Within r2SCAN, intermetallic VW<sub>6</sub>Mo [P4/mmm, #123] is found to have an interband contribution to ε<sub>2</sub> at 3 eV of 21 and an interband contribution to ε<sub>2</sub> at 5 eV of 24.